Computed values

With r2SCAN meta-GGA, we obtain for Sc2ZrNi9 intermetallic (space group P63/mmc, hexagonal) a spontaneous magnetization of 0.073 T and a spin polarization P at the Fermi energy of -26 %.
Calculations on ScGa2Al3 intermetallic (space group C2/c, monoclinic) with r2SCAN meta-GGA yield a R at λ = 450 nm of 70 %, a R at λ = 550 nm of 70 %, a R at λ = 633 nm of 70 % and a R at λ = 650 nm of 70 %.
Calculations on CsLuMnSe3 (space group Cmcm) with r2SCAN+rVV10 yield an electron effective mass of 2.30 mₑ.
Calculations on the barium strontium telluride Ba5SrTe6 (space group C2/m, monoclinic) with r2SCAN+rVV10 yield an energy separation ΔE to the next valence band of 0.00 eV.
Calculations on BaMgIn2Ga2 intermetallic (space group P-3m1, trigonal) with r2SCAN meta-GGA yield a zz component of the Ga electric-field-gradient tensor in its principal axis system of 2.57 ×10²¹ V/m², an asymmetry parameter of the electric field gradient at Ga of 0.00, a Ga NQCC (absolute value) of 10.6 MHz and a highest pure quadrupole resonance frequency of gallium of 5.32 MHz.
Calculations on the barium gold germanide BaAu6Ge4 (space group P1, triclinic) with r2SCAN meta-GGA yield a Bader volume averaged over Ba sites of 25.2 Å³, a Bader volume averaged over Au sites of 23.6 Å³ and a Bader volume averaged over Ge sites of 18.1 Å³.
With r2SCAN meta-GGA, we obtain for Ti3Rh4In intermetallic (space group R-3m, rhombohedral) a volume-normalised absorption cross-section of a small spherical particle in water over 400–700 nm of 8.8 μm²/μm³ and a volume-normalised absorption cross-section of a small spherical particle in water over 700–1350 nm of 5.3 μm²/μm³.
With r2SCAN+rVV10, we obtain for In7AlP8 (space group F-43m) a Bader volume averaged over In sites of 21.2 Å³, a Bader volume averaged over Al sites of 7.0 Å³ and a Bader volume averaged over P sites of 30.2 Å³.
Calculations on C20H15NO3 (space group P-1, triclinic) with r2SCAN+rVV10 shifted to the HSE06 gap yield a refractive index in the long-wavelength limit of 1.92, an ion-clamped dielectric constant of 3.69, a n(589 nm) of 2.05, an optical anisotropy Δn in the long-wavelength limit of 0.425, a birefringence Δn at 589 nm of 0.548 and an Abbe number of 6.7.
With r2SCAN shifted to the HSE06 gap, we obtain for herderite (CaBe(PO4)F) a refractive index in the long-wavelength limit of 1.59, an ion-clamped dielectric constant of 2.52, a n(589 nm) of 1.60, an optical anisotropy Δn in the long-wavelength limit of 0.009, a birefringence Δn at 589 nm of 0.010 and an Abbe number of 91. In the lab, CaBe(PO4)F (P21/c) shows a refractive index of 1.556 (herderite, at 589 nm, least principal value).
Calculations on CaLaCrTiO6 (space group Pc, monoclinic) with r2SCAN+U yield a zz component of the Ti electric-field-gradient tensor in its principal axis system of 0.35 ×10²¹ V/m², an asymmetry parameter of the electric field gradient at Ti of 0.96, a Ti NQCC (absolute value) of 2.08 MHz and a highest pure quadrupole resonance frequency of titanium of 0.402 MHz.
Calculations on Cr3(PO4)4 (space group Cccm, orthorhombic) with r2SCAN+U+rVV10 yield a heat of formation of -2.14 eV atom⁻¹.